formula; symmetry; case; functional; result
ordered Ba0.5Ca0.5TiO3; Amm2, orthorhombic; -; r2SCAN meta-GGA; magnetic moment per atom 0.00 μB per atom
FeCo5(131) surface; Cmmm, orthorhombic; -; PET-MAD; E_ads(H2O, molecular) (MLIP energies and geometries) -0.77 eV
BaPbOTe; Pnma, orthorhombic; -; HSE06 hybrid DFT; computed band gap 1.99 eV
CdZnS2; P-4m2; Sn on S's site; r2SCAN, against HSE06's band edges; "donor CTL below the CB minimum 1.37 eV; acceptor charge transition level referenced to the VBM 2.04 eV; deepest defect energy level (above the VBM or below the CBM, whichever is closer) 1.17 eV"